compound	space group	system	theory	remark	result
magnesium oxide	Fm-3m, No. 225	Ag-on-Mg substitution, ground-state configuration in each charge state	r²SCAN	the supercell may bias an open shell's anisotropy; not checked against measurements	slope of the formation energy with tensile biaxial strain in the (001) plane (charge +1, Fermi level at the valence band top) -90 meV/%; slope of the formation energy with tensile strain under uniaxial stress along [110] (charge +1, Fermi level at the valence band top) -43 meV/%
beta-silicon nitride	-	interstitial Ti atom, ground-state configuration in each charge state	DD-r²SCAN	the supercell may bias an open shell's anisotropy; not checked against measurements	slope of the formation energy with tensile biaxial strain in the (001) plane (charge +2, Fermi level at the valence band top) -129 meV/%; slope of the formation energy with tensile strain under uniaxial stress along [100] (charge +2, Fermi level at the valence band top) -37 meV/%
alpha-alumina	-	complex formed by a C-on-Al substitution and a F-on-O substitution, ground-state configuration in each charge state	DD-r²SCAN	the supercell may bias an open shell's anisotropy; not checked against measurements	slope of the formation energy with tensile biaxial strain in the (001) plane (charge +1, Fermi level at the valence band top) 242 meV/%; slope of the formation energy with tensile strain under uniaxial stress along [100] (charge +1, Fermi level at the valence band top, minimum over orientations) 76 meV/%; slope of the formation energy with tensile strain under uniaxial stress along [100] (charge +1, Fermi level at the valence band top, maximum over orientations) 99 meV/%
HfZrO4	Pc	W on Hf's site next to a vacancy of Zr, an ordered alloy, in its lowest form at each charge	DD-r²SCAN	the supercell may bias an open shell's anisotropy; not checked against measurements	slope of the formation energy with tensile biaxial strain in the (001) plane (charge -3, Fermi level at the valence band top) -42 meV/%; slope of the formation energy with tensile strain under uniaxial stress along [100] (charge -3, Fermi level at the valence band top) 41 meV/%
m-hafnium oxide	-	Ti-on-Hf substitution, ground-state configuration in each charge state	HSE	the supercell may bias an open shell's anisotropy; not checked against measurements	slope of the formation energy with tensile biaxial strain in the (001) plane (charge -1, Fermi level at the valence band top) 8 meV/%; slope of the formation energy with tensile strain under uniaxial stress along [100] (charge -1, Fermi level at the valence band top) -30 meV/%
alpha-quartz germanium dioxide	-	oxygen divacancy, ground-state configuration in each charge state	r²SCAN	the supercell may bias an open shell's anisotropy; not checked against measurements	slope of the formation energy with tensile biaxial strain in the (001) plane (charge -1, Fermi level at the valence band top) -3 meV/%; slope of the formation energy with tensile strain under uniaxial stress along [100] (charge -1, Fermi level at the valence band top, minimum over orientations) -3 meV/%; slope of the formation energy with tensile strain under uniaxial stress along [100] (charge -1, Fermi level at the valence band top, maximum over orientations) 2 meV/%
sinoite (disilicon dinitride oxide)	-	Mn-on-Si substitution, ground-state configuration in each charge state	DD-r²SCAN	the supercell may bias an open shell's anisotropy; not checked against measurements	slope of the formation energy with tensile biaxial strain in the (001) plane (charge -2, Fermi level at the valence band top) -280 meV/%; slope of the formation energy with tensile strain under uniaxial stress along [100] (charge -2, Fermi level at the valence band top) -161 meV/%
baddeleyite (zirconia)	-	Mn-on-Zr substitution, ground-state configuration in each charge state	HSE	the supercell may bias an open shell's anisotropy; not checked against measurements	slope of the formation energy with tensile biaxial strain in the (001) plane (charge -2, Fermi level at the valence band top) -129 meV/%; slope of the formation energy with tensile strain under uniaxial stress along [100] (charge -2, Fermi level at the valence band top) -87 meV/%
anatase titanium dioxide	I41/amd, No. 141	oxygen–titanium divacancy, ground-state configuration in each charge state	HSE	not checked against measurements	slope of the formation energy with tensile biaxial strain in the (001) plane (charge -2, Fermi level at the valence band top) -238 meV/%; slope of the formation energy with tensile strain under uniaxial stress along [100] (charge -2, Fermi level at the valence band top, minimum over orientations) -113 meV/%; slope of the formation energy with tensile strain under uniaxial stress along [100] (charge -2, Fermi level at the valence band top, maximum over orientations) -76 meV/%
bixbyite indium oxide	Ia-3, No. 206	Ir-on-In substitution, ground-state configuration in each charge state	HSE	the supercell may bias an open shell's anisotropy; not checked against measurements	slope of the formation energy with tensile biaxial strain in the (001) plane (charge +1, Fermi level at the valence band top, minimum over orientations) 51 meV/%; slope of the formation energy with tensile biaxial strain in the (001) plane (charge +1, Fermi level at the valence band top, maximum over orientations) 79 meV/%; slope of the formation energy with tensile strain under uniaxial stress along [110] (charge +1, Fermi level at the valence band top, minimum over orientations) 16 meV/%; slope of the formation energy with tensile strain under uniaxial stress along [110] (charge +1, Fermi level at the valence band top, maximum over orientations) 32 meV/%
α-quartz silica	-	interstitial Fe atom, ground-state configuration in each charge state	DD-r²SCAN	the supercell may bias an open shell's anisotropy; not checked against measurements	slope of the formation energy with tensile biaxial strain in the (001) plane (charge +1, Fermi level at the valence band top) -63 meV/%; slope of the formation energy with tensile strain under uniaxial stress along [100] (charge +1, Fermi level at the valence band top, minimum over orientations) -46 meV/%; slope of the formation energy with tensile strain under uniaxial stress along [100] (charge +1, Fermi level at the valence band top, maximum over orientations) -16 meV/%
cubic gallium arsenide	-	complex formed by a N-on-As substitution and an As-site vacancy, ground-state configuration in each charge state	HSE	-	slope of the formation energy with tensile biaxial strain in the (001) plane (charge +3, Fermi level at the valence band top, minimum over orientations) -25 meV/%; slope of the formation energy with tensile biaxial strain in the (001) plane (charge +3, Fermi level at the valence band top, maximum over orientations) 47 meV/%; slope of the formation energy with tensile strain under uniaxial stress along [110] (charge +3, Fermi level at the valence band top, minimum over orientations) -39 meV/%; slope of the formation energy with tensile strain under uniaxial stress along [110] (charge +3, Fermi level at the valence band top, maximum over orientations) 27 meV/%